Simulation summary

[r²SCAN+SOC] Nb2RhS6, atomically thin sheet: N(E) within ~0.4 eV of EF = 0.308 states/eV per atom
[PET-OMat-S (machine-learned potential)] HfZrAsP (R3m, no. 160): single-crystal elastic constant C44 = 106.6 GPa, Poisson's ratio from the Hill-averaged bulk and shear moduli = 0.260, polycrystalline longitudinal sound velocity = 5.309 km/s, polycrystalline transverse sound velocity = 3.025 km/s, ΘD (elastic) = 373.9 K
[DFT (PBEsol)] Sc2SbBi (Pbcm, no. 57): incompressibility = 68 GPa
[hybrid DFT (HSE06)] ordered Hf0.5Ti1.5Ga(110) surface (Pmc21, no. 26), 9.5 Å film: work function Φ = 3.33 eV
[DFT (r2SCAN)] In6N2AsPSb2 (Cm, no. 8): N(E) within ~0.4 eV of EF = 0.158 states/eV per atom, highest phonon frequency at q = 0 for the cell used in the calculation = 497.3 1/cm, E_mix (ref. In3NAsSb and In3NPSb, both P3m1) = 0.372 meV atom⁻¹
[DFT (PBEsol)] ordered Hf0.7Zr0.3(100) surface (Immm, no. 71), 9.6 Å film: N(E) within ~0.2 eV of EF = 1.196 states/eV per atom
[DFT (PBEsol)] FeIr5In4 (P4/mmm, no. 123): lowest ω_opt(Γ) (< 0 if imaginary) = 42.41 1/cm
[r²SCAN+SOC] ordered YAs0.2Sb0.8(100) surface (I4/mmm, no. 139), 8.6 Å film: N(E) within ~0.2 eV of EF = 0.164 states/eV per atom
[BEEF-vdW] CdSnGe2O7 (Imma, no. 74), copper-for-cadmium substitution, 1 in 4: cell spin magnetic moment = 1 Bohr magnetons, largest local spin magnetic moment μ_spin = 0.588 Bohr magnetons
[PET-OMat-S (machine-learned potential)] Mn3CuFe2Ge6 (C2/m): formation enthalpy = -0.11 eV per atom
[PBEsol+DMFT] Co8Mn3AlGa4 (Pm-3m, no. 221): long-time d-shell moment in the paramagnet (maximum over sites) = 3.339 Bohr magnetons, instantaneous d-shell moment (maximum over sites) = 3.539 Bohr magnetons
[hybrid DFT (HSE06)] In2Ga5As2Sb5 (Imm2, no. 44), neutral vacant gallium site (site 2 of 3), 28-atom cell: theoretical HOMO-LUMO gap = 0.000 eV
[DFT (r2SCAN)] Sc2BiSbTe6, bromine-for-tellurium substitution (site 1 of 6) in a sheet, 1 in 12 (remark: doubtful): cell spin magnetic moment = 0.333 Bohr magnetons, largest local spin magnetic moment μ_spin = 0.050 Bohr magnetons
[DFT (r2SCAN)] NiPdSi (P-62m, no. 189): volume per atom = 12.6 Å^3/atom
[hybrid DFT (HSE06)] IrSn2 (Fm-3m, no. 225), palladium-for-tin substitution, 1 in 16: ΔE_sub = 0.66 eV
[DFT (r2SCAN)] MoRh3Zn2(110) surface (P4/mmm, no. 123), 6.0 Å film: theoretical band gap Eg = 0.00 eV
[DFT (r2SCAN)] Ni4CuIn (F-43m, no. 216), neutral oxygen in an interstitial position, 24-atom cell (remark: not the ground state; doubtful): largest host-atom relaxation distance = 0.405 Å
[PET-OMAD-S (machine-learned potential)] ordered Y2Si1.5Ge1.5 (Cm, no. 8): incompressibility = 81 GPa
[DFT (r2SCAN)] Nb2WMoSi8 (Cmm2, no. 35), neutral tungsten-on-silicon antisite (next to 1 Mo, 4 Nb and 5 Si), 36-atom cell: mean outward NN displacement Δr around the defect = 0.025 Å, largest host-atom relaxation distance = 0.062 Å
[SevenNet-l3i5 (machine-learned potential)] Y2CuAl3 (P63/mmc): incompressibility = 74 GPa
[HISS] Ag5Al3(11-20) surface (R3m, no. 160), 7.3 Å film (remark: doubtful: it includes the strain energy of another functional's geometry): surface energy γ = 0.94 J/m²
[hybrid DFT (HSE06)] TaRuCoAl (F-43m, no. 216), silicon-for-aluminum substitution, 1 in 8: N(E) within ~0.4 eV of EF = 0.257 states/eV per atom, spin polarization around the Fermi energy = 99.30 %, cell spin magnetic moment = 9 Bohr magnetons, largest local spin magnetic moment μ_spin = 1.565 Bohr magnetons
[DFT (PBEsol)] HfInN2 (P4/nmm, no. 129): N(E) within ~0.4 eV of EF = 0.204 states/eV per atom
[MACE-MPA-0 (machine-learned potential)] TlCuHfSe3 (Cmcm, no. 63), neutral vacant thallium site, 36-atom cell, from the pure elements: formation energy = 0.75 eV